Computed values

compound & space group & case & theory & magnetic moment [Bohr magnetons per atom] \\
\hline
Co5Ag3 & Imm2 & (100) surface, 5.3 Å film & r²SCAN & 1.23 \\
orthorhombic intermetallic Nb$_{2}$Co$_{3}$Cu & #40 & (0 1 0) facet, film thickness 4.1 Å & r²SCAN & 0.72 \\